DFT results

When a Si vacancy with added H near the interface of SiO2 on Si(001) (model 3) (3.4 angstroms inside the silicon from interface 1) is calculated with hybrid DFT (HSE06) (remark: one site in one model; a nearby site is lower; a lower state of another sort isn't counted; includes a wider rearrangement of the stack; its rebonding leaves an atom further out short of a bond; not checked against measurements), the binding energy E_b vs. H_i located 8.3 Å into the Si (E_F at mid-gap of Si, positive = bound) is 2.05 eV.